DFT results

Q: What does HISS give for the Si-Si + O complex at a regular bond near the SiO$_2$/Si(001) interface (0.2 angstroms inside the SiO$_2$ (amorphous) from interface 2) (remark: one site in one model; shallow levels aren't counted)?
A: The stable defect charge state q from VBM to CBM of Si is 0.00 e.

Q: What does DFT-HSE06 give for an O vacancy near the interface of HfO2/SiO2 on Si(001) (2.3 Å into the amorphous SiO2 from interface 3, the second interface of SiO2 with HfO2, at a site bonded to 2 Si) (remark: one site in one model; shallow levels aren't counted)?
A: The stable defect charge state q from VBM to CBM of Si is 0.00 e.